First-principles data

At the r²SCAN level, a He interstitial (He_i) in Al (aluminum) in Fm-3m (He at its preferred site, with 6 Al in its coordination shell) shows a closest He-Al contact of 2.19 Å and a shortest distance from He to any Al site of the undistorted host lattice of 1.99 Å.